Computed values

gaseous GaCl2I, name: dichloroiodogallium | binary-encounter-Bethe (BEB) theory on G0W0 levels//ωB97X-D3(BJ) (remark: this method missed its lab check) | peak total electron-impact ionization cross section: 14.3 Å²
O(ads) on HfSi(210) (Si termination, cell axes b < c < a) | r2SCAN+rVV10//rev-vdW-DF2 (remark: the same calculation in rev-vdW-DF2 missed its lab check) | formation energy (against H2O(g) and H2(g)): -1.82 eV